DFT results

HfRh3/N-terminated diamond(100) by r²SCAN with HSE06 band edges (remark: this method failed its lab check) -> electron barrier 3.23 eV, hole barrier 2.07 eV
Nb2AlC/InGaP2(001) by r²SCAN with HSE06 band edges (remark: this method failed its lab check) -> electron barrier 0.54 eV, hole barrier 1.19 eV
1L-TiS3/Ag(100) by r²SCAN+rVV10 with HSE06 band edges (remark: this method failed a lab check: a barrier's change between two contacts, against spectra) -> electron barrier 0.16 eV, hole barrier 0.955 eV
Zr2Ga/GaAs(100) by r²SCAN with HSE06 band edges (remark: this method failed its lab check) -> electron barrier 0.59 eV, hole barrier 0.64 eV
IrSi/Si(100), with interfacial Al by r²SCAN with HSE06 band edges (remark: this method failed its lab check) -> electron barrier 0.67 eV, hole barrier 0.45 eV
YF3(010) covered by Bi(0001) by r²SCAN+rVV10 with HSE06 band edges -> electron barrier 3.58 eV
Y5Sn3 on α-Ga2O3(0001) by r²SCAN with HSE06 band edges (remark: this method failed its lab check) -> electron barrier -0.35 eV, hole barrier 4.98 eV
TiFe2/InAlAs2(110) by r²SCAN with HSE06 band edges (remark: this method failed its lab check) -> electron barrier 0.60 eV, hole barrier 0.76 eV
VPd2 on AlP(001) by r²SCAN with HSE06 band edges (remark: this method failed its lab check) -> electron barrier 0.79 eV, hole barrier 1.47 eV
Pm-3m FeCo(110)/R-3m CuGaO2(01-12) interface by r²SCAN+rVV10 with HSE06 band edges (remark: this method failed a lab check: a barrier's change between two metals on one substrate) -> electron barrier 0.86 eV, hole barrier 1.58 eV
P4/mmm Ba2Nb5O9(001)/P-43m Cu3NbSe4(100) interface by r²SCAN+rVV10 with HSE06 band edges (remark: this method failed a lab check: a barrier's change between two metals on one substrate) -> electron barrier 0.30 eV, hole barrier 1.85 eV
P4/mmm SrNb4O6(001)/Fm-3m HfO2(111) interface by r²SCAN+rVV10 with HSE06 band edges (remark: this method failed a lab check: a barrier's change between two metals on one substrate) -> electron barrier 1.57 eV, hole barrier 3.86 eV
WSi2/ZnSe(001) by r²SCAN with HSE06 band edges (remark: this method failed a lab check: a barrier's change between two contacts on one III–V crystal; this method failed a lab check: a barrier's change between two nitrides or other such compounds on Si or Ge) -> electron barrier 1.40 eV, hole barrier 0.89 eV
polar orthorhombic hafnia-structured HfO2(210) covered by Cd(0001) by r²SCAN+rVV10 with HSE06 band edges -> electron barrier 2.28 eV
I4/mmm HfH2(101)/I-42d CuBSe2(110) interface by r²SCAN+rVV10 with HSE06 band edges (remark: this method failed a lab check: a barrier's change between two metals on one substrate) -> electron barrier 1.29 eV, hole barrier 1.05 eV
TiSi2/InAs(100) by r²SCAN with HSE06 band edges (remark: this method failed a lab check: a barrier's change between two contacts on one III–V crystal; this method failed a lab check: a barrier's change between two nitrides or other such compounds on Si or Ge) -> electron barrier -0.47 eV, hole barrier 0.72 eV